| formula | symmetry | system | experimental value | functional | remark | ionisation energy [eV] |
|---|---|---|---|---|---|---|
| ZnSe (zinc selenide) | - | (100) surface plane, terminated by a half layer of Zn, with Se beneath, from the bulk band edges | ZnSe (F-43m): ionisation energy 6.76 eV | HSE06 | - | 5.94 |
| LiCa2InGe2 | Pnma | (101) surface, ending in Li over LiGe, from the bulk band edges | - | r2SCAN | - | 2.82 |
| K2CaZr(C2O4)4·8H2O (100) | I-4 | O-terminated, with O (out of 3 O), C, a half layer of H, C, 2 O (out of 3 O), O, 2 H, 2 O and O beneath, from the bulk band edges | - | r2SCAN+rVV10 | - | 7.42 |
| AgBS2 | I-42d | (110) surface, ending in S over AgB, from the bulk band edges | - | r2SCAN | - | 5.69 |
| AgMg2GaSe4 (silver magnesium gallium selenide) | I-42m | (110) surface plane, Se-terminated, with 2 Mg beneath, from the bulk band edges | - | r2SCAN+rVV10 | - | 6.09 |
| YAl7N8 (yttrium aluminum nitride) | Cm | (021) surface plane, Al4N3-terminated, with N beneath, from the bulk band edges | - | r2SCAN | - | 5.87 |
| K2LiAlH6 (potassium lithium aluminum hydride) | R-3m | (0001) surface plane, terminated by a half layer of Li, with K beneath, from the bulk band edges | - | r2SCAN | - | 3.54 |
| gamma-MnP4 (110) | - | P-terminated, with P and MnP beneath, from the bulk band edges | - | HSE06 | - | 5.44 |
| BaMgCoF6 (barium magnesium cobalt fluoride) | C2/c | (111) surface plane, F-terminated, with Co and F beneath, from the bulk band edges | - | HSE06 | - | 6.91 |
| RbGd2CuSe4 (rubidium gadolinium copper selenide) | Cmcm | (001) surface plane, RbCuSe-terminated, with Se beneath, from the bulk band edges | - | HSE06 | - | 4.61 |
| AgPtF5 (silver platinum fluoride) | C2/c | (13-1) surface plane, terminated by a half layer of F, with F, a half layer of F and F beneath, from the bulk band edges | - | r2SCAN | - | 7.64 |
| Na2PdO3 (sodium palladium oxide) | C2/m | (001) surface plane, terminated by a half layer of Na, with 3 O beneath, from the bulk band edges | - | HSE06 | The ionisation energy lies outside the usual range, so it may be wrong | 2.51 |
| HgCd2S3 (mercury cadmium sulfide) | Cmc2_1 | (010) surface plane, HgCd2S3-terminated, with HgCd2S3 beneath, from the bulk band edges | - | r2SCAN+rVV10 | - | 6.17 |
| intermetallic ScVPt2Sn2 (011) | Pmn2_1 | Sn-terminated, with ScPtSn beneath, from the bulk band edges | - | r2SCAN | - | 4.16 |
| LuTa3O9 | P21/m | (001) surface, ending in 2 O over Lu, from the bulk band edges | - | r2SCAN | - | 7.49 |
| ordered Sr0.5Ca0.5CuAs (10-12) | P-3m1 | As-terminated, with Cu beneath, from the bulk band edges | - | HSE06 | - | 3.24 |
| Al4SnO7 (aluminum tin oxide) | Pmn2_1 | (100) surface plane, terminated by a half layer of SnO, with AlO beneath, from the bulk band edges | - | HSE06 | - | 6.75 |
| TaMo2O6 (tantalum molybdenum oxide) | P4_2nm | (100) surface plane, terminated by 3 O, with TaMo2 beneath, from the bulk band edges | - | r2SCAN+U | - | 6.21 |
| Mg2GaSbN4 (010) | Pmn2_1 | Mg2N2-terminated, with GaSbN2 beneath, from the bulk band edges | - | HSE06 | - | 5.53 |
| ScSe2 (scandium selenide) | P-1 | (010) surface plane, Se-terminated, with Se and Sc beneath, from the bulk band edges | - | r2SCAN+rVV10 | - | 6.12 |
| Ba2H3Br (0001) | P-3m1 | terminated by a half layer of Br, with Ba beneath, from the bulk band edges | - | HSE06 | - | 5.26 |
| cubic SnWO4 (201) | - | O-terminated, with O, Sn (out of SnO), O (out of SnO) and SnW beneath, from the bulk band edges | - | HSE06 | - | 7.22 |
| Hf2Ru3Sb2 | R3m | (01-15) surface, ending in Ru over Hf and Ru, from the bulk band edges | - | r2SCAN | - | 3.89 |
| Mn2Sn3O8 (manganese tin oxide) | C2/m | (100) surface plane, Mn-terminated, with 2 O beneath, from the bulk band edges | - | r2SCAN+U | - | 5.06 |
| BaPr2ZnO5 (barium praseodymium zinc oxide) | I4/mcm | (102) surface plane, Pr-terminated, with O beneath, from the bulk band edges | - | HSE06 | 4f levels left out | 4.89 |
| BaCaCrF7 | P2/c | (001) surface, ending in 3 F over Ba, from the bulk band edges | - | r2SCAN+U | - | 6.13 |
| chalcopyrite ZnSiP2 (110) | I-42d | ZnSiP2-terminated, with ZnSiP2 beneath, from the bulk band edges | - | r2SCAN | - | 5.62 |
| Ba2NiWO6 | Fm-3m | (110) surface, ending in 2 O over Ba2NiWO2, from the bulk band edges | - | r2SCAN+U | - | 6.42 |
| Rb2C6O4Br2·2H2O (101) | P2_1/c | Br-terminated, with a half layer of H and O beneath, from the bulk band edges | - | HSE06 | - | 5.49 |
| LaY3O6 | Ia-3 | (110) surface, ending in YO over O and Y2O2, from the bulk band edges | - | r2SCAN | - | 5.08 |
| CuBe2GaS4 (copper beryllium gallium sulfide) | I-42m | (110) surface plane, CuGaS2-terminated, with Be2S2 beneath, from the bulk band edges | - | HSE06 | - | 6.13 |
| thoreaulite (SnTa2O6) | - | (001) surface plane, O-terminated, with O and O beneath, from the bulk band edges | - | r2SCAN | - | 6.65 |